{"compound": "bixbyite In2O3", "space_group": "Ia-3", "system": "interstitial O, charge +1, spin 1/2, about C1 symmetry, nucleus: In with 6 O at 2.13 to 2.25 Å, 4.85 Å from the atom with the most spin", "method": "DD-PBE0 on HSE06 geometries", "remark": "the isotropic part lacks core polarization", "isotropic ¹¹⁵In hyperfine coupling a [MHz]": -4.03, "axial ¹¹⁵In hyperfine coupling b (A∥ = a + 2b) [MHz]": 0.55}
{"compound": "InGaZnO4 (IGZO)", "space_group": "P2/m", "system": "Ga vacancy defect complexed with Ga-site Al (Vac_Ga–Al_Ga), Ga and Zn ordered in rows, charge -2, spin 1/2, about Cs symmetry, nucleus: In with 6 O at 2.15 to 2.23 Å, 4.4 Å from the atom with the most spin, mean of 2 alike", "method": "HSE06", "remark": "the isotropic part lacks core polarization", "isotropic ¹¹⁵In hyperfine coupling a [MHz]": -11.2, "axial ¹¹⁵In hyperfine coupling b (A∥ = a + 2b) [MHz]": 0.52}